Computed values

Within r2SCAN's bands and phonons, by Fröhlich's formula, double perovskite CaMoO6Sr2 is found to have a Fröhlich coupling α of the more strongly coupled carrier of 10.4. B4Ni4Ta3W (Pmm2) was studied in r²SCAN, where its shear modulus equals 166 GPa and its Young's modulus equals 416 GPa. CdZnSb4 (P41) (temperature: 600, bands: hse06, carriers: electrons, doping: 19) was studied in perturbation theory (r2SCAN), where its electronic permittivity, as AMSET was given it equals 12.7. Within GGA-PBEsol, the (112) surface of Ba2SbO4 (I4/mmm) is found to have a work function of 1.82 eV.